Computed values

Task: estimate the PBEsol at r2SCAN's lattice result for Ga on the As site paired with an O-for-As substitution in AsGa (charge +1, C1 symmetry) (remark: the ground state's spin is unsure; the cell may be too small).
Answer: mean distance from O to 3 Ga neighbours (for the defect's O, 64-site cell, one k-point) 1.991 Å